crystal  symmetry  functional  min. optical phonon freq. at Γ (imag. as negative) [cm^-1]  300 K lattice-scattering resistivity in the basal plane [μΩ-cm]  300 K lattice-scattering resistivity along c [μΩ-cm]  electron-phonon coupling constant λ  electron mean free path at 300 K [nm]
tetragonal AuInSn  P42/mmc  PBEsol  49.46  12.49  13.66  0.458  10.50